Computed values

cubic MgCd7Te8 in F-43m, Te antisite on the Cd site (Te_Cd), Wyckoff position 4b at (0.5, 0.5, 0.5)
functional: r2SCAN+rVV10 with HSE06 band edges
PL band width W(300 K) for electron capture by the +1 state: 0.32 eV

monoclinic Ca3LaNi2 in C2/m
functional: r2SCAN+rVV10
single-layer total magnetization: 0.57 μB per formula unit
geometric thickness of one layer (without vdW radii): 4.88 Å
stacking period per layer in the parent crystal: 7.28 Å
shortest interlayer contact: 3.91 Å